DFT results

Within DFT-PBEsol, a vacancy on an O site in a stack of m-HfO2(001) with Ti3AlC(001) electrodes on both sides (2.0 Å from the electrode's outer plane at interface 2, at a site bonded to 1 Al + 2 Hf, 7.5×10¹³ per cm²) (remark: one site in one model; the oxide holds a little charge at the Fermi level; only its sign was checked against measurements) is found to have a shift of the electron barrier (positive if the effective work function rises) of 0.07 eV.
Within DFT-PBEsol, Al on N's site in a stack of amorphous HfO2 between TiN(111) electrodes with 5.2 more O per nm² (in the electrode's outer plane at interface 1, at a site bonded to 6 Ti, 8.6×10¹³ per cm²) (remark: one site in one model; the defect moves or rebonds away from this site; includes a wider rearrangement of the stack; the oxide holds a little charge at the Fermi level; only its sign was checked against measurements) is found to have a shift of the electron barrier (positive if the effective work function rises) of 0.30 eV.
Within DFT-r2SCAN, N_O in the TiN(001)/a-Al2O3/TiN(001) stack with 5.2 excess O per nm² (1.9 Å from the electrode's outer plane at interface 1, at a site bonded to 2 Al + 1 Ti, 8.6×10¹³ per cm²) (remark: one site in one model; only its sign was checked against measurements) is found to have a shift of the electron barrier (positive if the effective work function rises) of 0.04 eV.
Within DFT-r2SCAN, H on O's site in a stack of monoclinic HfO2(010) between W(110) electrodes with 5.6 more O per nm² (1.8 Å from the electrode's outer plane at interface 1, at a site bonded to 2 Hf + 2 W, 9.4×10¹³ per cm²) (remark: one site in one model; includes a wider rearrangement of the stack; another form of the defect shifts it differently; only its sign was checked against measurements) is found to have a shift of the electron barrier (positive if the effective work function rises) of 0.28 eV.
H interstitial in a TiN(001)/amorphous Ta2O5/TiN(001) stack containing 5.2 additional O per nm² (2.4 Å from the electrode's outer plane at interface 1, 8.6×10¹³ per cm²) was studied in DFT-HSE06 (remark: one site in one model; only its sign was checked against measurements), where its shift of the electron barrier (positive if the effective work function rises) equals -0.13 eV.
Within LAK, interstitial F in a stack of orthorhombic Hf0.5Zr0.5O2 between TiN(111) electrodes with 5.6 more O per nm² (2.4 Å from the electrode's outer plane at interface 1, 6.3×10¹³ per cm²) (remark: one site in one model; the oxide holds a little charge at the Fermi level; only its sign was checked against measurements) is found to have a shift of the electron barrier (positive if the effective work function rises) of 0.15 eV.
Within LAK, H_O in a stack of (010)-oriented m-ZrO2 between (001)-oriented TiN electrodes (1.8 Å from the electrode's outer plane at interface 1, at a site bonded to 1 Ti + 2 Zr, 9.2×10¹³ per cm²) (remark: one site in one model; the oxide holds a little charge at the Fermi level; only its sign was checked against measurements) is found to have a shift of the electron barrier (positive if the effective work function rises) of -0.05 eV.
oxygen interstitial in an tungsten(110)/amorphous Al2O3/tungsten(110) stack (2.2 Å from the electrode's outer plane at interface 1, 8.8×10¹³ per cm²) was studied in DFT-r2SCAN (remark: one site in one model; another form of the defect shifts it differently; includes a wider rearrangement of the stack; only its sign was checked against measurements), where its shift of the electron barrier (positive if the effective work function rises) equals 0.45 eV.
N in place of O in the a-SiO2 stack between Mo(110) electrodes, with an added 1.8 O/nm² (1.5 Å from the electrode's outer plane at interface 1, at a site bonded to 2 Mo + 1 Si, 8.9×10¹³ per cm²) was studied in LAK (remark: one site in one model; includes a wider rearrangement of the stack; only its sign was checked against measurements), where its shift of the electron barrier (positive if the effective work function rises) equals -0.02 eV.
Within DFT-r2SCAN, Si on Zr's site in a stack of orthorhombic Hf0.5Zr0.5O2 between W(001) electrodes with 6.0 more O per nm² (3.5 Å from the electrode's outer plane at interface 1, in the orthorhombic Hf0.5Zr0.5O2, at a site bonded to 7 O, 7.5×10¹³ per cm²) (remark: one site in one model; the defect moves or rebonds away from this site; includes a wider rearrangement of the stack; another form of the defect shifts it differently; only its sign was checked against measurements) is found to have a shift of the electron barrier (positive if the effective work function rises) of -0.31 eV.
Within DFT-PBEsol, interstitial O in a stack of amorphous Al2O3 between Mo(110) electrodes (3.3 Å inside the electrode from interface 1, 8.9×10¹³ per cm²) (remark: one site in one model; only its sign was checked against measurements) is found to have a shift of the electron barrier (positive if the effective work function rises) of -0.04 eV.
Within LAK, oxygen interstitial in an platinum(111)/amorphous HfO2/platinum(111) stack (1.7 Å from the electrode's outer plane at interface 1, 9.9×10¹³ per cm²) (remark: one site in one model; the defect moves or rebonds away from this site; includes a wider rearrangement of the stack; run without spin; only its sign was checked against measurements) is found to have a shift of the electron barrier (positive if the effective work function rises) of -0.07 eV.
Within DFT-r2SCAN, interstitial O in the stack W(110)/amorphous SiO2/W(110), with 1.8 additional O/nm² (1.2 Å from the electrode's outer plane at interface 1, 8.8×10¹³ per cm²) (remark: one site in one model; only its sign was checked against measurements) is found to have a shift of the electron barrier (positive if the effective work function rises) of 0.08 eV.
O_N in an amorphous-HfO2 stack with TaN(001) electrodes on both sides (4.5 Å inside the electrode from interface 1, at a site bonded to 6 Ta, 8.0×10¹³ per cm²) was studied in LAK (remark: one site in one model; only its sign was checked against measurements), where its shift of the electron barrier (positive if the effective work function rises) equals 0.02 eV.
F interstitial in a TaN(001)/amorphous Al2O3/TaN(001) stack containing 4.8 additional O per nm² (2.0 Å from the electrode's outer plane at interface 1, 8.0×10¹³ per cm²) was studied in DFT-r2SCAN (remark: one site in one model; another form of the defect shifts it differently; only its sign was checked against measurements), where its shift of the electron barrier (positive if the effective work function rises) equals 0.12 eV.